Computed values

At the r2SCAN meta-GGA level, an O atom (bonded to 1 Ga and 3 Zn; 3.67 Å from the defect) at an O vacancy (charge +2; the missing O was bonded to 1 In and 3 Zn; nearest metals Zn at 2.2 Å, Zn at 2.2 Å, Zn at 2.3 Å, In at 2.4 Å and Zn at 3.0 Å) in amorphous In-Ga-Zn oxide (In:Ga:Zn = 1:3:6) (remark: not checked against measurements; a learned potential made the glass; includes a lasting rearrangement of the glass; without the cell's charged background, about 0.2 eV higher per unit of positive charge; with the core hole its sign may differ) shows an initial-state O 1s binding-energy shift (relative to its element's mean in the defect-free film) of 0.51 eV and an initial-state O 1s binding-energy shift (relative to the same atom without the defect) of 0.04 eV.